Ag$_{2}$ZnSiTe$_{4}$ (space group I$\bar{4}$, No. 82), substitutional I on the Te site (I$_{Te}$), substituted fraction x = 1/20 | r²SCAN+D3(BJ)-ATM | total spin magnetic moment of the cell 1 Bohr magnetons | largest atomic spin magnetic moment 0.294 Bohr magnetons
thortveitite-type Sc$_{2}$Ge$_{2}$O$_{7}$ (space group C2/m, No. 12), substitutional In on the Ge site (In$_{Ge}$), substituted fraction x = 1/6 | WC | total spin magnetic moment of the cell 1 Bohr magnetons | largest atomic spin magnetic moment 0.636 Bohr magnetons